Simulation summary

Within OFR2, Ti substituting for W in WB2 (R-3m) (25% Ti) is found to have a N(E) within ~0.4 eV of EF of 0.260 states/eV per atom.
The (11-20) surface of Hf2CoCuGe2 (P3m1) (8.1 Å film) was studied in r²SCAN, where its average nearest-neighbour interatomic distance equals 2.438 Å, its film thickness measured between the outermost atomic centers equals 6.617 Å and its shortest interatomic distance equals 2.315 Å.
Within MACE-MPA-0 (machine-learned potential), SnZnPb2Se2Te2 (#2) is found to have a Hill shear modulus of 15.15 GPa, a Hill-averaged Young's modulus of 40.06 GPa, a maximum zone-centre vibrational frequency of the computational cell of 137.1 cm-1, a Poisson's ratio (Voigt–Reuss–Hill average) of 0.322, an aggregate compressional wave velocity VP of 2.849 km s⁻¹ and a vt (polycrystal) of 1.459 km s⁻¹.
Tl2SrO2 (#166) was studied in HSE06+D3, where its lattice parameter a equals 3.602 Å, its c lattice constant equals 27.78 Å, its crystallographic density Dx equals 8.431 g/cm3, its average nearest-neighbour interatomic distance equals 2.546 Å and its mean spacing of neighbouring layers equals 9.261 Å.